Calculated properties

formula; system; theory; vertical ionization energy [eV]
gaseous Mo(CO)6; name: hexacarbonylmolybdenum; B2GP-PLYP-D3(BJ)//ωB97X-D3(BJ); 8.72